Crystal, Space group, Functional, E_form [eV atom⁻¹]
K4Al14Sb9, R3, r2SCAN, -0.2
AsS2, P21, r2SCAN+rVV10, -0.1
monoclinic Cs₂Ni₃F₈, No. 12, r2SCAN+U, -2.5
GaHf3N5, C2/m, r2SCAN, -1.5
MgPdInSb3, P21, r2SCAN+rVV10, -0.2
orthorhombic CuRh₂O₆, No. 58, r2SCAN+U+rVV10, -0.8
tetragonal NaLi₃Ga₄Te₈, No. 81, HSE06, -0.7
trigonal Mn₃RuSb₄, No. 164, r2SCAN+rVV10, -0.2
tetragonal LiBe₂H₃(BH₄)₂, No. 82, r2SCAN, -0.2
tetragonal Ca₂LaSnN, No. 123, r2SCAN, -1.1
cubic Co₂Pd₂Zn₉, No. 217, r2SCAN, -0.2
AlNbO4, P2/c, r2SCAN, -3.0